Calculated properties

[hybrid DFT (HSE06)] an O vacancy near the interface of amorphous ZrO2 on amorphous Al2O3, 1.9 Å into the amorphous Al2O3 from interface 1, total charge +2, reaction: H in the O vacancy + H on a nearby anion → the vacancy + H2 (remark: one path at one site in one model; an end point may not be fully relaxed; the reactants have a lower arrangement; not checked against measurements): forward barrier = 0.22 eV
[DFT (PBEsol)] β-Si3N4(0001) with 6.0 NH2 and 6.0 NH per nm², band of the rock of NH2 bonded to Si (mixed with the motion of the slab's own bonds; 7 modes per cell) at the reacting site before the step N-H* + HfI4 → N-HfI3* + HI, 1.5 nm² cell (remark: not checked against measurements; rough, from few k-points): infrared intensity (per cell, summed over both in-plane directions) = 1300 km/mol